{"compound": "wurtzite mercury telluride", "system": "-0.75% equibiaxial strain in (11-20)", "method": "DFT (LDA)", "lattice constant a [Å]": 4.541, "lattice constant c [Å]": 7.425, "density [g/cm³]": 8.156, "mean distance to the nearest neighbour [Å]": 2.786, "shortest distance from Hg to its first shell of neighbours [Å]": 2.786, "longest distance from Hg to its first shell of neighbours [Å]": 2.792, "experimental value": "unstrained HgTe (F-43m): density = 8.079 g/cm³ (single crystal, 290 K)"}
{"compound": "CdZnNb2Se7", "space_group": "C2", "system": "using the CdZnNb2S7 cell parameters", "method": "DFT-PBEsol", "remark": "doubtful: the gap is so narrow that the bands may be crossed or inverted", "computed band gap [eV]": 0.1}
{"compound": "GeSi8C", "space_group": "Imm2", "method": "PET-OMAD-S (machine-learned potential)", "shear modulus (Hill average) [GPa]": 57.00, "Young's modulus (Hill average) [GPa]": 143.5, "Poisson's ratio (Hill average)": 0.258, "Vickers hardness (empirical estimate) [GPa]": 8.607, "longitudinal speed of sound in a polycrystal [km/s]": 7.820, "transverse speed of sound in a polycrystal [km/s]": 4.464}
{"compound": "TaMoSTe3", "space_group": "P3m1", "system": "-3.6% strain applied along the [1-100] axis", "method": "optB88-vdW", "density of states within about 0.2 eV of the Fermi level [states/eV per atom]": 0.591, "energy relative to the unstrained cell [meV/atom]": 12.87, "uniaxial stress, positive in tension [GPa]": -4.456}
{"compound": "Li2I3", "space_group": "R-3c", "system": "under an applied pressure of 8 GPa", "method": "DFT-PBE", "density of states within about 0.2 eV of the Fermi level [states/eV per atom]": 0.533}
{"compound": "FeSbS4", "space_group": "Cm", "method": "PBE+D3(BJ)", "lattice constant a [Å]": 6.116, "lattice constant b [Å]": 3.473, "lattice constant c [Å]": 10.74, "density [g/cm³]": 4.452, "mean distance to the nearest neighbour [Å]": 2.451, "β of the conventional cell [°]": 90.34}
{"compound": "TiSiC2", "space_group": "Cm", "system": "under an applied pressure of 1.5 GPa", "method": "DFT-r2SCAN", "hole mass (harmonic mean over directions) [m_e]": 0.857}
{"compound": "KLaHf2O6", "space_group": "Amm2", "system": "Amm2 symmetry before relaxation", "method": "DFT-PBE", "remark": "without LO-TO splitting", "highest zone-center phonon frequency [cm⁻¹]": 753}